Calculations on an O atom (of a hydroxyl; neighbours Zn at 1.98 Å (which has 4 O), In at 2.15 Å (5 O), In at 2.31 Å (4 O); H at 0.967 Å; 0.97 Å from the defect) at interstitial H (charge -1; as a hydroxyl; nearest metals Zn at 2.5 Å, In at 2.7 Å, In at 2.7 Å, Zn at 3.1 Å and In at 3.3 Å) in low-density a-InGaZnO₄ model with ρ = 5.24 g·cm⁻³ with r2SCAN meta-GGA (remark: such values missed their lab check; a learned potential made the glass; it may ionize in a larger cell; metals trap two of the electrons, and in HSE06 such forms are almost never as stable as charge +1; includes a lasting rearrangement of the glass) yield a C_Q(¹⁷O) of -6.69 MHz and an EFG asymmetry parameter η of 0.29.